Calculated properties

r2SCAN+rVV10 run on 5-layer stack of WS2 in AbA CaC AbA BaB AbA stacking, sites lettered from the bottom, anions in capitals (remark: not checked against measurements) finished: electrostatic potential offset of layer 5 relative to layer 4 (averaged over each layer's atoms, layers labelled from the bottom) = -6.9 mV, transferred electron density Δn from layer 4 (lower) to layer 5 (upper) = 0.07 ×10¹² cm⁻²
r2SCAN+rVV10 run on 5-layer stack of MoS2 in AbA BcB CbC BcB CbC stacking, sites lettered from the bottom, anions in capitals (remark: not checked against measurements) finished: electrostatic potential offset of layer 5 relative to layer 4 (averaged over each layer's atoms, layers labelled from the bottom) = -7.5 mV, transferred electron density Δn from layer 4 (lower) to layer 5 (upper) = 0.07 ×10¹² cm⁻²